CsLaHgI6 [C2] by r²SCAN+rVV10 → band centre from the valence band top (filled shells, Hg 5d) -6.00 eV, electrons per atom (filled shells, I 5p) 5.4, band centre from the valence band top (filled shells, I 5p) -1.10 eV
RbBaPaSe4 [I4mm] by r²SCAN+rVV10 → band centre from the valence band top (filled shells, Pa 5f) -1.33 eV, electrons per atom (filled shells, Se 4p) 4.7, band centre from the valence band top (filled shells, Se 4p) -1.76 eV